Calculated properties

bare Mo(110) slab, surface Mo atom (bonded to 10 Mo, and to O of the adsorbate; 0.1 Å above the adsorbate-free surface's top heavy atom; one of 3 alike) beside intact adsorbed Hf(OiPr)4, areal coverage of 0.65 per square nanometer by r2SCAN ΔSCF on r2SCAN+rVV10 geometries (remark: its lab check passed, but had no case like this) => E<sub>B</sub>(Mo 3d5/2) (E<sub>F</sub> = 0, calibrated to one experimental line) 227.91 eV, Mo 3d5/2 relative binding energy (substrate line set to zero) 0.01 eV, initial-state component of the Mo 3d5/2 binding energy shift with respect to the substrate line 0.18 eV, core-hole screening contribution to the Mo 3d5/2 BE shift relative to the substrate signal -0.17 eV